Calculated properties

At the DFT-r2SCAN level, FeCoGe₄ (#97) shows a K0 of 115 GPa.